Within DFT (PBEsol), PbSi2Ge3 [I-4m2] is found to have a formation enthalpy of 0.17 eV/atom.